Calculated properties

r2SCAN ΔSCF on r2SCAN+rVV10 geometries gives an F atom (bonded to C) of intact adsorbed CH2F2 on (2×2)-O_hcp/Ru(0001) at θ_O = 0.25 (coverage 0.99 per nm²) (remark: not checked against measurements) a F 1s binding energy shift relative to F bonded to C in gas-phase CH$_2$F$_2$ (work function of the adsorbate-free surface added) of -0.93 eV, a F 1s BE shift, initial-state part (adsorbate-free surface WF added, reference: F bonded to C in gas-phase CH$_2$F$_2$) of 0.87 eV and a F 1s BE shift due to final-state effects, referenced to F bound to C in CH$_2$F$_2$ vapor (WF of the adsorbate-free surface added to the BE) of -1.80 eV.
HSE06 gives diffusion of the O vacancy along the (101) twin boundary in monoclinic HfO2 (charge 0) (remark: the same calculation in r2SCAN missed its lab check; not relaxed in its magnetic state; a lower path may exist) a [010] migration barrier of 3.03 eV, a minimum migration barrier over directions, relative to the bulk value of 0.94 eV and a migration barrier in the easiest direction minus the bulk's, plus the segregation energy of 0.11 eV.
LAK on r2SCAN geometries predicts that an O atom (bonded to 2 Ga and 1 Zn; 3.13 Å from the defect) at interstitial H (charge -1; as a hydroxyl; nearest metals Ga at 2.3 Å, Zn at 2.5 Å, Ga at 2.7 Å, Zn at 2.8 Å and Ga at 2.9 Å) in a-Ga-Zn-O (cation ratio Ga:Zn = 2:1) (remark: such values missed their lab check; a learned potential made the glass; metals trap two of the electrons) has a C_Q(¹⁷O) of 5.54 MHz.
HSE06 on r2SCAN geometries predicts that an H atom (neighbours Zn at 1.60 Å (which has 3 O), Zn at 1.76 Å (4 O); nearest O at 2.47 and 2.49 Å) at an O vacancy holding one H (charge -1; as H on metal; the missing O was bonded to 1 Ga and 2 Zn; nearest metals Zn at 1.3 Å, Zn at 2.0 Å, Ga at 2.7 Å, Ga at 3.2 Å and Ga at 3.4 Å) in a-Ga-Zn-O (cation ratio Ga:Zn = 1:2) (remark: such values missed their lab check, which had only other elements; a learned potential made the glass; metals trap two of the electrons, and in HSE06 such forms are almost never as stable as charge +1) has a quadrupolar coupling C_Q(²H) of 0.051 MHz and a η (EFG) of 0.87.
r2SCAN ΔSCF on r2SCAN+rVV10 geometries gives an F atom (bonded to 2 Al of the surface; F-surface Al 1.90 to 1.91 Å) of reacted F2 (split into 2 × F (on Al)) on F-terminated amorphous Al$_2$O$_3$ (7.2 F nm⁻²) (coverage 0.90 per nm²) (remark: not checked against measurements; one small patch, and a learned potential made the glass; the surface is metastable, as it has a lower form; other products may be lower) a F 1s binding energy shift relative to F bonded to F in gas-phase F$_2$ of -5.04 eV, an initial-state part of the F 1s XPS chemical shift relative to fluorine bonded to one neighboring fluorine in F$_2$ vapor of -3.05 eV and a final-state part of ΔBE(F 1s) vs. F bonded to F in F$_2$(g) of -1.99 eV.
B2GP-PLYP-D3(BJ)//ωB97X-D3(BJ) predicts that the gas-phase dissociation Ge(OH)(iPr-amd) → Ge(OH) + iPr-amd (iPr-amd: N,N'-diisopropylacetamidinato) (remark: not checked against measurements) has a BDE at 0 K of 3.93 eV.
optB88-vdW//rev-vdW-DF2 gives SiH$_3$Cl* → SiH$_2$Cl* + H* on Si-terminated IrSi(011) (b < a < c) with 10.2 F nm⁻² preadsorbed (1.57 nm² cell) (remark: the same calculation in rev-vdW-DF2 missed its lab check on clean surfaces' barriers; the surface itself rearranges; the layer rearranges into a lower form than its reference; an adsorbed state may be short-lived; it may split as it lands; the layer has a lower arrangement that the search missed; the saddle has no imaginary mode on a rigid slab; counts from the reactant's rearranged layer; the top may be too high, as its layer is in a higher form than the reactant's; the search may have missed a lower arrangement of the layer; may include a further rebuilding of the surface; DFT didn't follow the whole path) an activation energy from the adsorbed reactant of 0.51 eV.
PBEsol ΔSCF on HSE06 geometries gives an O atom (bonded to 1 H at 0.97 Å, 1 Al at 1.81 Å, 1 Ga at 2.13 Å and 1 Zn at 2.22 Å; bonded to the added H; 0.3 Å into the amorphous InGa3Zn2O8 from the interface) at interstitial H (charge +1; 0.9 Å into the amorphous InGa3Zn2O8 from the interface) in a stack of amorphous InGa$_3$Zn$_2$O$_8$ with an amorphous Al$_2$O$_3$ overlayer (remark: atoms' shifts narrowly missed their lab check; one small model of the interface) an O 1s core-level shift with respect to the mean binding energy in the interior of a-InGa$_3$Zn$_2$O$_8$ without the defect of 1.79 eV, an oxygen 1s chemical shift excluding final-state screening, referred to the average photoemission line inside the amorphous InGa$_3$Zn$_2$O$_8$ film without the defect of 0.83 eV and a final-state contribution to the O 1s core-level shift relative to the mean line inside defect-free amorphous InGa$_3$Zn$_2$O$_8$ of 0.96 eV.
HSE06 predicts that copper at the zinc position (Cu$_\text{Zn}$) in cubic zinc(II) selenide (in its lowest form at each charge) (remark: not checked against measurements) has a one third of the trace of the isotropic elastic dipole tensor, Tr(P)/3, in the -1 charge state with the Fermi energy at the valence-band edge (positive if the defect expands the lattice) of -1.7 eV.
harmonic transition-state theory on RPBE//rev-vdW-DF2 predicts that the reaction Ni(EtCp)2* → Ni(EtCp)* + (EtCp)* on Ni/Si-terminated NiSi(111) precovered with 2.6 N(CH3)2 per nm² (1.54 nm² cell) (remark: a lower path may have been missed; only an estimate, as no saddle converged; may be too fast, as any rise to the separated fragments isn't counted; the reactant is unbound in this method, so this means little) has a log₁₀ of the forward rate constant k$_f$ (s⁻¹) at 200 °C of -1.5, a log₁₀ of the forward rate constant k$_f$ (s⁻¹) at 300 °C of 1.0 and a log₁₀ of the forward rate constant k$_f$ (s⁻¹) at 400 °C of 2.8.
r2SCAN gives an O atom (bonded to 4 In; 2.97 Å from the defect) at interstitial H (charge -1; as a hydroxyl; nearest metals Zn at 2.3 Å, Zn at 2.6 Å, In at 2.7 Å, In at 2.7 Å and In at 3.0 Å) in a-In-Zn-O (cation ratio In:Zn = 5:1) (remark: such values missed their lab check; a learned potential made the glass; it may ionize in a larger cell; metals trap two of the electrons, and in HSE06 such forms are almost never as stable as charge +1; includes a lasting rearrangement of the glass; the sign means little, as η is near 1) a C_Q(¹⁷O) of 2.45 MHz and a η (EFG) of 0.94.
r2SCAN ΔSCF predicts that an O atom (neighbours Ga at 1.93 Å (which has 4 O), In at 2.08 Å (5 O), In at 2.23 Å (6 O); 1.95 Å from the defect) at an O vacancy (charge +2; the missing O was bonded to 3 In and 1 Zn; nearest metals In at 2.1 Å, In at 2.4 Å, In at 2.7 Å, Zn at 2.8 Å and Zn at 3.4 Å) in amorphous In-Ga-Zn-O (In:Ga:Zn = 2:1:3) (remark: not checked against measurements; a learned potential made the glass; includes a lasting rearrangement of the glass; without the cell's charged background, about 0.2 eV higher per unit of positive charge) has a ΔBE(O 1s) relative to the O mean in the defect-free film of 0.28 eV.
HISS gives an interstitial O2 molecule in amorphous In-Ga-Zn oxide (In:Ga:Zn = 5:1:3) (mean over sites beside voids) (remark: a learned potential made the glass; not checked against measurements, and a related check on crystals missed) an effective Hubbard correlation energy U of the defect of 0.60 eV.
r2SCAN gives a Ga atom (bonded to 4 O; 3.96 Å from the defect) at an O vacancy (charge +2; the missing O was bonded to 3 Ga; nearest metals Ga at 2.1 Å, Ga at 2.3 Å, Ga at 2.7 Å, Ga at 2.7 Å and Ga at 3.8 Å) in a-In-Ga-O (cation ratio In:Ga = 1:5) (remark: not checked against measurements; a learned potential made the glass; without the cell's charged background, about 0.2 eV higher per unit of positive charge; with the core hole its sign may differ) a Ga 1s binding energy shift without final-state effects, relative to the Ga average in the defect-free film of 0.47 eV and an initial-state gallium 1s core-electron binding energy minus that of the same atom without the defect of 0.34 eV.
r2SCAN+rVV10 predicts that an O atom (bonded to H and C, and to Si of the surface; donating an H bond to N) of intact adsorbed MeOH on amorphous Si3N4 with 4.3 F and 4.3 NH per nm² (coverage 0.86 per nm²) (remark: one small patch, and a learned potential made the glass; the surface is metastable, as it has a lower form) has a d_O-H of 0.99 Å, a d_O-C of 1.44 Å, a bond length between adsorbate O and surface Si of 2.01 Å, a H···N distance of the donated hydrogen bond of 1.84 Å and a vertical offset Δz from the highest non-H atom of the pre-adsorption surface of 0.0 Å.
r2SCAN gives a single interstitial La atom in a-Ta$_3$N$_5$ (charge +3, mean over cells' lowest sites) (remark: this method missed its lab check; a learned potential made the glass) a nearest-neighbor distance of La of 2.39 Å.